Simulation summary

Formula, Space group, System, Functional, Remark, "Direct multiphonon-emission cross section for conduction-band electron capture at 300 K, q = -1 [cm²]"
4H-carborundum, P6_3mc, "complex of C on the Si site and Mg on the Si site, both on k sites of Si, spin moment 1 μB in charge state -1 and 0 μB in charge state -2", HISS + one-dimensional multiphonon theory with HSE06 coupling, "other routes probably dominate; such values missed their lab check badly, and real capture can be far faster", 2.2e-22